DFT results

We ran rev-vdW-DF2 on an ordered monolayer of the phosphonic acid C4H11O3P (R-PO(OH)2 → RPO3* + H2, R = butyl) on clean Ru(0001) (remark: not checked against measurements; a small difference, which magnifies errors) and found that its reaction energy ΔE_r per molecule inserted into the monolayer (from 3.17 to 3.97 molecules/nm², negative if downhill) is -2.4 eV and its reaction energy ΔE_r per molecule inserted into the monolayer (from 3.97 to 4.54 molecules/nm², negative if downhill) is -2.0 eV. We ran DFT-HSE06 on Se on W's site in free-standing monolayer 2H-WSe2 (remark: such sites, shapes and spins missed their lab check) and found that its total spin magnetization for charge state +1 is 1 μ_B, its total spin magnetization for charge state -1 is 1 μ_B and its total spin magnetization for charge state -2 is 0.0 μ_B. When the gas-phase silylation Ni(CH2CHCH2)Cp + SiH4 → Ni(CH2CHCH2)(SiH3) + CpH is calculated with ωB97X-D3(BJ), the d(Ni-C) for the reacting bond of reactant 1 is 2.08 Å, the MBO(Ni–C) for the reacting bond in the first reactant is 1.74, the Hirshfeld atomic charge on nickel in reactant 1 is 0.10 e, the separation between the H and Si atoms of the second reactant's reacting bond is 1.48 Å and the H–Si Mayer bond order in the second reactant (reacting bond) is 0.96. We ran r2SCAN+rVV10 on the reaction O-H* + RuCpEt(CO)2 → O-RuEt(CO)2* + CpH (RuCpEt(CO)2 = dicarbonyl(cyclopentadienyl)(ethyl)ruthenium) at a full inhibitor layer of (dimethylamino)trimethylsilane (bound by SiMe3(NMe2) + H* → SiC3H9* + C2H7N; 2.8 per nm²), less one molecule per cell, on amorphous SiO2 with 4.1 OH per nm² (1.45 nm² cell) (remark: one patch of a glass that a learned potential made; the slab has a lower form) and found that its d_TS(H–C), reacting atoms is 1.33 Å, its d_TS(Ru–O), reacting atoms is 2.16 Å, its d_TS(O–H), reacting atoms is 1.30 Å, its d(Ru–C)_TS, shortest of 5 reacting pairs is 2.47 Å and its d(Ru–C)_TS, longest of 5 reacting pairs is 3.20 Å. We ran HSE06 on r2SCAN geometries on an In atom (bonded to 6 O; 3.62 Å from the defect) at interstitial H (charge -1; as H on metal; nearest metals In at 1.8 Å, In at 2.0 Å, In at 2.9 Å, Zn at 3.0 Å and Zn at 3.0 Å) in amorphous In-Ga-Zn oxide (In:Ga:Zn = 1:1:2) (remark: such values missed their lab check, which had only other elements; a learned potential made the glass; usually not the lowest form at this charge; includes a lasting rearrangement of the glass; the sign means little, as η is near 1) and found that its ¹¹⁵In NMR quadrupolar coupling parameter C_Q is -388 MHz. When the reaction Si-CH3 + HCl → Si-Cl + CH4 of one molecule with one Si-CH3 bond in methyl-terminated OSG (SiCOH) with Me/Si ≈ 0.67 (Si27C18O45H54 cell) (attack on Si bonded to 3 O and 1 C, cleaving one typical 1.85 Å bond to C that carries 3 H and 1 Si, at 108°, 112° and 113° to that bond) is calculated with rev-vdW-DF2 on r2SCAN+rVV10 geometries (remark: barely checked against measurements; the glass is a bond-switching model; probably about 0.2 eV too low, to judge by coupled cluster on molecules), the transition state energy E_TS (referenced to the free gas and pristine glass) is 1.67 eV and the energy barrier relative to the most stable pre-reaction complex at the bond is 2.03 eV. When the gas-phase dissociative electron attachment e⁻ + InMe(NHtBu) → InMe + NHtBu⁻ is calculated with B2GP-PLYP-D3(BJ)//ωB97X-D3(BJ) (remark: not checked against measurements), the 0 K thermochemical limit for the reaction is 0.66 eV. When glide on (111) with slip vector 1/2[1-10] in cubic silicon carbide (SiC) (F-43m) (shuffle set, n = 2×10²⁰ cm⁻³) is calculated with LDA on r2SCAN geometries (remark: not checked against measurements), the unstable stacking fault energy γ_usf with in-plane relaxation also allowed is 3451 mJ/m². We ran LAK with a full core hole on r2SCAN geometries on an O atom (neighbours Ga at 1.90 Å (which has 4 O), Zn at 2.05 Å (4 O), In at 2.16 Å (5 O), In at 2.30 Å (6 O)) in amorphous InGaZnO4 (a-InGaZnO4) (defect-free quenched configuration #3, spectral broadening 1 eV, measured ZnO peak used as the energy calibration standard) (remark: not checked against measurements; a learned potential made the glass) and found that its O K-edge XANES peak height (absolute cross section, peak 1 of 4) is 1.27 Mb, its σ_abs at O K-edge peak 2 of 4 is 0.83 Mb, its O K-edge absorption cross section at the 3rd of 4 peaks is 0.71 Mb and its σ_abs at the 4th of 4 O K-edge maxima is 0.37 Mb. We ran PBEsol on r2SCAN+rVV10 geometries on an unsupported r-HfO2(111) film (R3, 5 cation layers) (indices referred to a 5.1 × 5.1 × 5.1 Å cell, clean surfaces, faces labeled by the as-cut polarization) (remark: not checked against measurements) and found that its parent bulk phase energy with the monoclinic (P21/c) bulk set to zero is 192.5 meV per cation. When an adlayer of (CH3)3CN on Si-terminated TaSi2(10-12) (2.04 nm² cell) is calculated with rev-vdW-DF2 (remark: not checked against measurements; lies above a mixture of thinner and denser layers in rev-vdW-DF2), the E_f/adsorbate (mean) at 3.4 per nm², gas references CH4, NH3 and H2 is 2.04 eV. We ran PBEsol on HSE06 geometries on interstitial nitrogen in wurtzite aluminum nitride (charge -2, spin 1/2, about Cs symmetry, nucleus: Al with 5 N at 1.92 to 2.06 Å, 1.97 Å from the atom with the most spin) (remark: this charge is never the stable one; the sign means little, as η is near 1) and found that its aluminum-27 nuclear quadrupole coupling eQV_zz/h is 0.74 MHz. When H2O adsorbed on a full inhibitor layer of ethanol (bound by EtOH → C2H5O* + ½ H2; 4.7 per nm²) on clean Cu(111) (slab cell with a surface area of 1.48 nm²) is calculated with transition-state theory on r2SCAN+rVV10 (remark: this method missed its lab check on layers' densities and losses; includes a rearrangement of the surface), the Arrhenius parameter E_a of molecular desorption at 250 °C is 0.45 eV, the log₁₀ of the Arrhenius prefactor for desorption of the intact molecule, in s⁻¹, at 250 °C is 16.9, the decadic logarithm of the molecular desorption rate constant in s⁻¹ at 150 °C is 11.5 and the decadic logarithm of the molecular desorption rate constant in s⁻¹ at 250 °C is 12.5. We ran PBEsol (partly with r2SCAN force constants) + T-matrix and Boltzmann transport on a carbon substitutional on oxygen in periclase (magnesia) (1×10²⁰ cm⁻³ of defects in the -2 charge state, neglecting phonon-carrier scattering) (remark: the same calculation in r2SCAN missed its lab check on dopants that give free carriers) and found that its avg. phonon-defect scattering rate (ΔM only, f = 2 THz) is 0.0024 ns⁻¹, its avg. phonon-defect scattering rate (ΔM only, f = 3 THz) is 0.011 ns⁻¹, its avg. phonon-defect scattering rate (ΔM only, f = 4 THz) is 0.034 ns⁻¹, its avg. phonon-defect scattering rate (ΔM only, f = 6 THz) is 0.14 ns⁻¹, its avg. phonon-defect scattering rate (ΔM only, f = 8 THz) is 0.20 ns⁻¹ and its avg. phonon-defect scattering rate (ΔM only, f = 12 THz) is 9.5 ns⁻¹. When gaseous CH2Cl⁺ (singlet, cation of: chloromethyl radical) is calculated with ωB97X-D3(BJ), the ZPE is 0.692 eV. When a Ga atom (bonded to 4 O; 3.04 Å from the defect) at an O vacancy holding two H (charge +2; as one H on metal and a hydroxyl; the missing O was bonded to 4 Ga; nearest metals Ga at 1.8 Å, Ga at 2.0 Å, Ga at 2.2 Å, Ga at 2.2 Å and Ga at 3.3 Å) in amorphous In-Ga oxide (In:Ga = 1:2) is calculated with DFT-r2SCAN (remark: not checked against measurements; a learned potential made the glass; without the cell's charged background, about 0.2 eV higher per unit of positive charge; with the core hole its sign may differ), the Ga 1s XPS binding energy shift (initial-state approximation) referenced to the mean of all Ga sites in the defect-free film is 0.46 eV and the change in the atom's initial-state Ga 1s binding energy on introducing the defect is 0.30 eV. When a C atom (in C6H16N, which has no bond to the surface; bonded to 3 H and C; one of 3 alike) of reacted NEt3 (turned into C6H16N (with H from the slab, with no bond to the surface)) on O-terminated TiN(111) (1 ML of O on the sites of the next N layer, with H on one third of the O atoms) (surface concentration Γ = 1.08 nm⁻²) is calculated with PBEsol ΔSCF on r2SCAN+rVV10 geometries (remark: its lab check passed, but had no case like this; an idealized termination; other products may be lower; the hole is probably overscreened in this small cell; a charge-transfer final state, so the main line may lie higher), the C 1s BE (vs. E_F, one-point calibration to experiment) is 286.37 eV. When gaseous Ba(OiPr)2 is calculated with PBE0-D3(BJ), the permanent dipole moment is 5.69 D, the ε_HOMO is -6.20 eV, the calculated HOMO-LUMO separation is 5.06 eV, the ZPE is 506.6 kJ mol⁻¹, the S⦵(298 K) is 505 J/(mol K) and the ω of the strongest IR band (harmonic) is 1192 cm^-1. We ran ωB97M-V//ωB97X-D3(BJ) on the gas-phase dissociative electron attachment e⁻ + Ga(OMe) → Ga⁻ + OCH3 (remark: not checked against measurements; an atom's spin-orbit lowering may be too small) and found that its 0 K thermochemical limit for the reaction is 3.84 eV. When the Si–N scission reaction between F⁻ and a water-solvated silicon nitride cluster (Si(OH)3-NH2) (1 further explicit water, etchant at 1 mol/L, associative path) is calculated with DLPNO-CCSD(T)/CBS//B3LYP-D4 plus ωB97M-V/SMD solvation (remark: this method missed its lab check; with so few waters the separated reactants lie too high, so the etchant seems too reactive; ωB97M-V's Si-N barriers are far below those from measured etch rates), the ΔG‡ at 25 °C (maximum rise in G from the reactants or any prior minimum) is 23.3 kJ mol⁻¹ and the log₁₀(k_TST/s⁻¹) per bond (25 °C, [etchant] = 1 M) is 8.7. We ran PBEsol ΔSCF on r2SCAN+rVV10 geometries on an O atom (in OS; bonded to S, and to Ir of the surface) of reacted SOCl2 (split into OS (on Ir) and 2 × Cl (on Ir)) on clean Ir(111) (surface concentration Γ = 0.98 nm⁻²) (remark: not checked against measurements; other products may be lower) and found that its O 1s binding energy plus the adsorbate-free surface's work function minus the 1s binding energy of O bonded to S in gaseous SOCl2 is -3.25 eV. When C15 Al2Ca (Fd-3m) is calculated with PBEsol + Boltzmann transport (remark: the same calculation in r2SCAN missed its lab check), the phonon-limited electron mean free path at 295 K, calculated as ρλ divided by the phonon-limited resistivity is 11.2 nm and the λ_e (current-weighted, T = 295 K) is 11.6 nm. When C_Se defect in a free-standing InSe monolayer is calculated with DFT-HSE06 (remark: such sites, shapes and spins missed their lab check), the total spin magnetization for charge state 0 is 0.0 μ_B, the nearest-neighbor C–In distance in charge state 0 is 2.11 Å, the net Bader charge of C in the 0 charge state is -1.37 e, the total spin magnetization for charge state -1 is 1 μ_B, the nearest-neighbor C–In distance in charge state -1 is 2.16 Å and the net Bader charge of C in the -1 charge state is -1.14 e. We ran detailed balance with unit sticking on RPBE//rev-vdW-DF2 on CH3* on Mo(111) (remark: the same calculation in rev-vdW-DF2 missed its lab check on binding energies) and found that its log₁₀ of the desorption rate coefficient in s⁻¹ at 200 °C is -2.9, its log₁₀ of the desorption rate coefficient in s⁻¹ at 300 °C is 0.5 and its log₁₀ of the desorption rate coefficient in s⁻¹ at 400 °C is 2.8.